An added N atom (bonded to 1 Ga at 1.87 Å, 2 Zn at 1.97 to 2.04 Å and 1 Hf at 2.08 Å; 0.9 Å into the amorphous InGaZn4O7 from the interface) at an O vacancy with added N (charge -1; 0.9 Å into the amorphous InGaZn4O7 from the interface) in a stack of amorphous HfO2 on an amorphous InGaZn4O7 substrate was studied in PBEsol ΔSCF on HSE06 geometries (remark: atoms' shifts narrowly missed their lab check; one small model of the interface), where its XPS binding energy of N 1s from the valence-band edge of amorphous InGaZn4O7, with single-line calibration to experiment equals 394.83 eV.
Within HSE06 ΔSCF on r2SCAN geometries, an In atom (with a share of the trapped electrons; neighbours O at 2.09, 2.14, 2.17 and 2.31 Å; nearest metal In at 2.83 Å; 2.7 Å from the defect) at interstitial H (charge -1; as a hydroxyl; nearest metals Zn at 2.4 Å, In at 2.6 Å, In at 2.7 Å, Zn at 2.8 Å and In at 2.9 Å) in amorphous oxide of In and Zn in the atomic ratio 2:1 (remark: not checked against measurements; a learned potential made the glass; it may ionize in a larger cell; metals trap two of the electrons, and in HSE06 such forms are almost never as stable as charge +1; includes a lasting rearrangement of the glass; without the cell's charged background, about 0.2 eV higher per unit of positive charge) is found to have an E_B(In 3d) − ⟨E_B(In 3d, defect-free film)⟩ of -0.42 eV.
Within HSE06+D3(BJ), a selenium vacancy near the interface of amorphous Al2O3 on monolayer WSe2 (1.5 Å from interface 2 on the monolayer WSe2 side, 3-fold W-coordinated site) (remark: one site in one model; this method missed its lab check) is found to have an E_t − E_V (0/-1, ML WSe2) of 1.19 eV, a thermodynamic (0/-1) charge-state transition level below the CB minimum of single-layer WSe2 of 0.56 eV, a Fermi level above the amorphous Al2O3 VBM at which charge states 0 and -1 have equal formation energy of 3.38 eV and an energy from the 0/-1 transition level up to the amorphous Al2O3 CBM of 2.06 eV.
Within r2SCAN, AlRh (Pm-3m) (stretched along [110], otherwise unconstrained) (remark: not checked against measurements; in r2SCAN an instability sets in before the peak) is found to have an engineering tensile strain at peak stress of 25 %.
Within PBEsol ΔSCF on r2SCAN+rVV10 geometries, a Si atom (bonded to 3 H, and to O of the surface) of intact adsorbed SiH3Cl on hydroxylated monoclinic HfO2(-111), with 2.3 terminal OH and 2.3 bridging OH per nm² (coverage 0.76 per nm²) (remark: its lab check passed, but had no case like this; partly dissociated, with a bond stretched by over 18%; at best metastable, as a reacted form is lower) is found to have a binding energy E_b of the silicon 2p3/2 level with respect to the vacuum level of the surface without adsorbates (calibrated to one measured line) of 106.12 eV.
diffusion of the interstitial N along the coincidence interface of C54 TiSi2(001) with two sheets of graphene (matched at 1:4 surface cells, rotated by 0.1°, graphene strained by -2.8% and -3.4%, with a the shortest axis and c the longest) was studied in rev-vdW-DF2 (remark: the same calculation in r2SCAN missed its lab check; an idealized interface), where its E_seg relative to the same defect in bulk TiSi2 (negative = bound) equals -1.70 eV.
Within DD-PBE0 on HSE06 geometries, Ti_{i} in AsGa (charge +1, spin 3/2, about Td symmetry, nucleus: As with 4 Ga at 2.46 to 2.53 Å and 1 Ti at 2.85 Å, 2.85 Å from the atom with the most spin, mean of 6 alike) (remark: the isotropic part lacks core polarization) is found to have a ⁷⁵As isotropic hyperfine coupling constant a_iso of -3.34 MHz and a ⁷⁵As anisotropic hyperfine constant b (A∥ = a + 2b) of 8.72 MHz.
Interstitial Al in wurtzite AlN (P63mc) (net spin 1 μB at charge 0 and 0 μB at charge -1, in a metastable form at charge 0) was studied in HISS (remark: such values missed their lab check), where its photoluminescence linewidth at 0 K for recombination of a valence-band hole with the defect in charge state -1 equals 0.39 eV.
Within HISS, the (Mg_{Zn}–V_{O}) defect complex in OZn (total magnetization (μB): 0 for q = +2, 1 for q = +1) (remark: one charge is never the lowest (negative U); the pair isn't bound at some charges; such barriers missed their lab check, and real ones can be far lower) is found to have a classical barrier to hole trapping by the defect in charge state +1, from configuration-coordinate curves of 0.31 eV.
Within BEEF-vdW on rev-vdW-DF2 geometries, an ordered monolayer of the carboxylic acid C9H18O2 (R-COOH → RCOO* + ½ H2, R = octyl) on bare (111)-oriented iridium surface (4.49 molecules/nm², 2 per cell) (remark: this kind of calculation missed its lab check; such changes were mostly too negative) is found to have a work function change upon coating of -1.99 eV.
The (N_{O}–P_{Si}) defect complex in hafnon (HfO4Si) (in the q = 0 charge state) was studied in r2SCAN (remark: such values missed their lab check), where its initial-state contribution to the O 1s XPS binding-energy shift from the pristine crystal, averaged over 2 atoms 3.7 Å from the defect centre equals -0.07 eV and its O 1s E_B(defective) − E_B(pristine) in the initial-state picture for an atom 4.8 Å from the defect centre equals -0.17 eV.
Within HSE06, Zn_{i} in BN (F-43m) (charge-neutral) (remark: from a small supercell, whose images affect the defect strongly) is found to have an interatomic distance r(Zn–N) to the 4th closest N atom of 1.83 Å and a spring constant along the line from zinc to the 4th closest nitrogen atom of 17.0 eV/Å².
Si in place of Ir at the IrAl(110) / TaN(0001) (WC-type, Ta-terminated) coincidence interface (one impurity atom per 1.14 nm², near-coincidence match of 9:16 surface cells, in-plane rotation 5.9°, misfit accommodated by straining TaN -0.4% and -4.2%) was studied in r2SCAN (remark: this method missed its lab check; an idealized interface, with no sites tried inside the TaN; the host has moments that may be an artifact; the conductor would break within itself first), where its Rice-Wang embrittlement energy per solute atom, signed negative for embrittlers and positive for cohesion enhancers, solute ending up on the IrAl fracture surface equals -0.61 eV and its change in work of separation per unit area, solute on the IrAl fracture surface equals -0.09 J m⁻².
Within LAK on r2SCAN geometries, an O atom (bonded to 3 Ga; 2.96 Å from the defect) at an O vacancy holding one H (charge -1; as H on metal; the missing O was bonded to 3 Ga; nearest metals Ga at 1.8 Å, Ga at 1.8 Å, Ga at 1.9 Å, Zn at 3.6 Å and Ga at 3.6 Å) in amorphous oxide of Ga and Zn in the atomic ratio 5:1 (remark: such values missed their lab check; a learned potential made the glass; metals trap two of the electrons) is found to have a C_Q (e²qQ/h) of ¹⁷O of 4.97 MHz.
Within r2SCAN, an O atom (bonded to 1 Ga and 2 Zn at 1.81 to 1.98 Å) in In-Ga-Zn oxide (amorphous, 2:1:3 metal atomic ratio) (quenched sample no. 7, free of defects) (remark: such values missed their lab check; a learned potential made the glass) is found to have a C_Q (e²qQ/h) of ¹⁷O of 3.24 MHz and a quadrupolar asymmetry of 0.39.
Within r2SCAN, Si diffusion along the Σ19 (116)[1-10] symmetric tilt grain boundary in bcc Mo (remark: this method missed its lab check) is found to have an E_seg relative to the most stable bulk Mo site (negative = bound) of -1.62 eV.
the gas-phase oxidative addition CuCp + SiH2Cl2 → Cu(SiH2Cl)CpCl was studied in PBE0-D3(BJ)//ωB97X-D3(BJ) (remark: the same calculation in ωB97M-V missed its lab check on transition metals' reaction enthalpies; a species has a lower, rearranged form; the bond is only partly broken in the product), where its molar reaction enthalpy Δ_rH at T = 298 K equals -56.6 kJ/mol.
The band of the N-H stretch of weakly hydrogen-bonded NH bonded to two Si (mixed with the antisymmetric N-H stretch of weakly hydrogen-bonded NH2 bonded to Hf and Si; one mode per cell) at the reacting site after the step N-H* + Hf(NMe2)4 → N-Hf(NMe2)3* + HNMe2 on β-Si3N4(0001) with 6.0 NH2 and 6.0 NH per nm² (1.5 nm² cell) was studied in PBEsol (remark: the product may have lower forms), where its average bond length for the stretching mode equals 1.024 Å.
AlI3* → AlI2* + I* on Br-precovered Al/Sc-terminated Al3Sc(111) (7.7 Br/nm²) (cell cross-section 1.16 nm^2) was studied in harmonic transition-state theory on r2SCAN+rVV10//rev-vdW-DF2 (remark: the same calculation in rev-vdW-DF2 missed its lab check on clean surfaces' barriers; may be too fast, as any rise to the separated fragments isn't counted), where its log₁₀ of the forward rate constant k_f (s⁻¹) at 200 °C equals -6.2, its log₁₀ of the forward rate constant k_f (s⁻¹) at 300 °C equals -2.9, its log₁₀ of the forward rate constant k_f (s⁻¹) at 400 °C equals -0.6 and its log10 γ (reaction probability per gas-phase collision with the surface, no blocking by the layer, 300 °C) equals -14.0.
An In atom (bonded to 6 O; 3.75 Å from the defect) at an O vacancy holding one H (charge -1; as H on metal; the missing O was bonded to 3 In; nearest metals In at 1.7 Å, In at 1.9 Å, In at 2.3 Å, Zn at 3.0 Å and In at 3.8 Å) in amorphous oxide of In and Zn in the atomic ratio 5:1 was studied in r2SCAN (remark: such values missed their lab check, which had only other elements; a learned potential made the glass; it may ionize in a larger cell; metals trap two of the electrons, and in HSE06 such forms are almost never as stable as charge +1), where its indium-115 quadrupolar coupling C_Q equals 201 MHz and its quadrupolar asymmetry equals 0.61.
Si on Hf's site near the interface of orthorhombic Hf0.5Zr0.5O2(100) on amorphous SiO2 (6.3 Å into the orthorhombic Hf0.5Zr0.5O2 from interface 1, at a site bonded to 7 O) was studied in TASK (remark: one site in one model; the same calculation in HSE06 missed its lab check), where its U_eff = E(q+1) + E(q−1) − 2E(q) at q = 0 equals 4.56 eV and its U_eff = E(q+1) + E(q−1) − 2E(q) at q = -1 equals 0.01 eV.
Within HSE06, interstitial O in ZnTe (F-43m) (in the lowest form on its migration path) (remark: not checked against measurements) is found to have a ΔV_rel (q = -2, E_F = E_V) of 10.6 Å^3 and a V_rel (q = -2, E_F = CBM) of -24.4 Å^3.
Within HSE06, a Si dangling bond (backed by three Si, a centre of the Pb family) with added SH near the interface of SiO2 on biaxially strained Si0.75Ge0.25(110) (in-plane lattice constant of Si) (d_int = 0.8 Å (in Si0.75Ge0.25, from interface #2)) (remark: one site in one model; the site was built around H, so may be tight; a lower structure may be missing; not checked against measurements) is found to have a passivation reaction energy (negative if exothermic) exchanging atoms with orthorhombic S8 and H2 molecules (Fermi level at mid-gap of Si0.75Ge0.25) of -0.40 eV and a passivation reaction energy (negative if exothermic) from H2S, releasing 1/2 H2, Fermi level at mid-gap of Si0.75Ge0.25 of 0.03 eV.
Within r2SCAN, an O vacancy with one H 3.5 Å away (charge 0; as H on metal; the missing O was bonded to 1 In, 1 Ga and 2 Zn; the metals nearest to the vacant site are In at 1.7 Å, In at 2.2 Å, In at 2.3 Å, Zn at 2.9 Å and Ga at 3.4 Å) in In-Ga-Zn oxide (amorphous, 4:2:3 metal atomic ratio) (remark: not checked against measurements; a learned potential made the glass; this form is never the stable one in HSE06) is found to have a standard deviation of the full EPR spectrum due to In, Ga and H hyperfine splittings of 238.7 mT, an rms width of the whole ESR spectrum from In, Ga and H hyperfine coupling with the dominant nucleus omitted of 58.2 mT and a spin participation ratio (as a fraction of a cell of about 170 atoms) of 0.063.